Task: estimate the harmonic transition-state theory on optB88-vdW//rev-vdW-DF2 result for the reaction hfac* → CHC(CF3)O* + CF3CO* on Ru(0001) (hfac: hexafluoroacetylacetonate) (remark: the same calculation in rev-vdW-DF2 missed its lab check on barriers).
Answer: 200 °C forward rate constant, log10(k/s⁻¹) 6.3, 300 °C forward rate constant, log10(k/s⁻¹) 7.6, 400 °C forward rate constant, log10(k/s⁻¹) 8.6 and log10 of the reverse reaction rate per site in s⁻¹ at unit coverages and 300 °C 6.5

Task: estimate the harmonic transition-state theory on RPBE//rev-vdW-DF2 result for the reaction AlH2(N(CH3)3)* → AlH2* + N(CH3)3* on Al/Co-terminated CoAl(110).
Answer: 200 °C forward rate constant, log10(k/s⁻¹) 7.3, 300 °C forward rate constant, log10(k/s⁻¹) 8.4, 400 °C forward rate constant, log10(k/s⁻¹) 9.1 and log10 of the reverse reaction rate per site in s⁻¹ at unit coverages and 300 °C 11.3

Task: estimate the harmonic transition-state theory on rev-vdW-DF2 result for SiH3N(CH3)2(a) → N(CH3)2(a) + SiH3(a) at the Si-terminated CoSi2(111) surface (remark: this method missed its lab check on barriers; the surface itself rearranges; only an estimate, as no saddle converged).
Answer: 200 °C forward rate constant, log10(k/s⁻¹) 6.2, 300 °C forward rate constant, log10(k/s⁻¹) 7.4, 400 °C forward rate constant, log10(k/s⁻¹) 8.3, log10 of the reverse reaction rate per site in s⁻¹ at unit coverages and 300 °C 2.5 and common logarithm of the reaction probability per molecule striking the surface from the gas at 300 °C -2.6

Q: What does harmonic transition-state theory on rev-vdW-DF2 give for the elementary step Mo(CH2CHCH2)* + * → Mo* + CH2CHCH2* on Mo(111) (remark: this method missed its lab check on barriers)?
A: The 200 °C forward rate constant, log10(k/s⁻¹) is 6.8, the 300 °C forward rate constant, log10(k/s⁻¹) is 7.9, the 400 °C forward rate constant, log10(k/s⁻¹) is 8.7 and the log10 of the reverse reaction rate per site in s⁻¹ at unit coverages and 300 °C is 9.9.

Task: estimate the harmonic transition-state theory on optB88-vdW//rev-vdW-DF2 result for the elementary step CCCC(ads) → CCC(ads) + C(ads) on tetragonal WSi2(112) with Si termination (remark: the same calculation in rev-vdW-DF2 missed its lab check on barriers; the surface itself rearranges; the barrier may be too low, as DFT didn't follow the whole path; the barrier may be far too high, as the path may not begin at the reactant's lowest pose).
Answer: 200 °C forward rate constant, log10(k/s⁻¹) -1.6, 300 °C forward rate constant, log10(k/s⁻¹) 1.1, 400 °C forward rate constant, log10(k/s⁻¹) 3.1 and log10 of the reverse reaction rate per site in s⁻¹ at unit coverages and 300 °C 1.5

Task: estimate the harmonic transition-state theory on r²SCAN+rVV10//rev-vdW-DF2 result for Ta(CH3O)3(NH2)* → Ta(CH3OH)(CH3O)2(NH)* on the N-terminated ε-TaN(10-11) surface (remark: the same calculation in rev-vdW-DF2 missed its lab check on barriers).
Answer: 200 °C forward rate constant, log10(k/s⁻¹) 1.8, 300 °C forward rate constant, log10(k/s⁻¹) 3.9, 400 °C forward rate constant, log10(k/s⁻¹) 5.3 and log10 of the reverse rate coefficient in s⁻¹ at 300 °C 10.2

Q: What does harmonic transition-state theory on r²SCAN+rVV10//rev-vdW-DF2 give for the reaction CCCC* → CCC* + C* on Si-terminated TaSi2(10-12) (remark: the same calculation in rev-vdW-DF2 missed its lab check on barriers; the surface itself rearranges)?
A: The 200 °C forward rate constant, log10(k/s⁻¹) is -5.0, the 300 °C forward rate constant, log10(k/s⁻¹) is -1.8 and the 400 °C forward rate constant, log10(k/s⁻¹) is 0.5.

Task: estimate the harmonic transition-state theory on RPBE//rev-vdW-DF2 result for SiH3OC(CF3)(CHC(CF3)(O))* → hfac* + SiH3* on Ir(211) (hfac: hexafluoroacetylacetonate) (remark: it probably has a faster way to split; only an estimate, as no saddle converged; a reactant or product has no intact minimum; further bonds break past the saddle).
Answer: 200 °C forward rate constant, log10(k/s⁻¹) 10.4, 300 °C forward rate constant, log10(k/s⁻¹) 10.8, 400 °C forward rate constant, log10(k/s⁻¹) 11.1 and common logarithm of the reaction probability per molecule striking the surface from the gas at 300 °C -2.3

Task: estimate the harmonic transition-state theory on r²SCAN+rVV10//rev-vdW-DF2 result for SiClI(ads) → SiCl(ads) + I(ads) on Si-terminated Mo3Si(110) (remark: the same calculation in rev-vdW-DF2 missed its lab check on barriers).
Answer: 200 °C forward rate constant, log10(k/s⁻¹) 10.8, 300 °C forward rate constant, log10(k/s⁻¹) 11.2, 400 °C forward rate constant, log10(k/s⁻¹) 11.4 and log10 of the reverse reaction rate per site in s⁻¹ at unit coverages and 300 °C 9.4

Q: What does harmonic transition-state theory on optB88-vdW//rev-vdW-DF2 give for CHCHCHC(ads) → CHCHCC(ads) + H(ads) on Al-terminated Al3Ti(110) (remark: the same calculation in rev-vdW-DF2 missed its lab check on barriers)?
A: The 200 °C forward rate constant, log10(k/s⁻¹) is 3.9, the 300 °C forward rate constant, log10(k/s⁻¹) is 5.5, the 400 °C forward rate constant, log10(k/s⁻¹) is 6.7 and the log10 of the reverse reaction rate per site in s⁻¹ at unit coverages and 300 °C is 10.1.

Task: estimate the harmonic transition-state theory on RPBE//rev-vdW-DF2 result for the SiF2CH3(a) → SiFCH3(a) + F(a) step on the C49-TiSi2(021) slab terminated by Si (bulk cell with a < c < b).
Answer: 200 °C forward rate constant, log10(k/s⁻¹) 3.9, 300 °C forward rate constant, log10(k/s⁻¹) 5.4, 400 °C forward rate constant, log10(k/s⁻¹) 6.4 and log10 of the reverse reaction rate per site in s⁻¹ at unit coverages and 300 °C 7.3

Task: estimate the harmonic transition-state theory on RPBE//rev-vdW-DF2 result for the surface reaction O2(ad) → 2 O(ad) on Rh(111) with coadsorbed acetylacetonate (acac) at 1.3 nm⁻² (1.57 nm² cell, acac: acetylacetonate).
Answer: 200 °C forward rate constant, log10(k/s⁻¹) 12.2, 300 °C forward rate constant, log10(k/s⁻¹) 12.4, 400 °C forward rate constant, log10(k/s⁻¹) 12.5 and log10 of the reverse reaction rate per site in s⁻¹ at unit coverages and 300 °C -9.1